r2SCAN on HSE06 geometries predicts that Li at the Al position adjacent to Mg at the Al position in AlN (charge 0, spin 3/2, about Cs symmetry, nucleus: Al with 4 N at 1.86 to 1.89 Å, 1.86 Å from the atom with the most spin, mean of 2 alike) has an aluminum-27 nuclear quadrupole coupling eQV_zz/h of 2.05 MHz and a site spin magnetisation (Voronoi-cell integration) of -0.002 electrons.

PBEsol on HSE06 geometries gives N at the O position adjacent to Cu at an interstitial site in corundum (Al₂O₃) (charge -1, spin 1/2, about C1 symmetry, nucleus: Al with 5 O at 1.79 to 2.08 Å and 1 Cu at 2.12 Å, with the most spin) (remark: this charge is never the stable one) an aluminum-27 nuclear quadrupole coupling eQV_zz/h of -16.9 MHz and a site spin magnetisation (Voronoi-cell integration) of 0.189 electrons.